{"formula": "3R-MoS2", "sg": "R3m", "case": "platinum at the molybdenum position", "xc": "r2SCAN+rVV10", "Pt–S nearest-neighbour bond length for charge +1 [angstrom]": 2.31, "Pt off-site displacement, q = +1 [angstrom]": 0.55, "Pt–S nearest-neighbour bond length for charge -1 [angstrom]": 2.31, "Pt off-site displacement, q = -1 [angstrom]": 0.65, "Pt–S nearest-neighbour bond length for charge -2 [angstrom]": 2.31, "Pt off-site displacement, q = -2 [angstrom]": 0.67}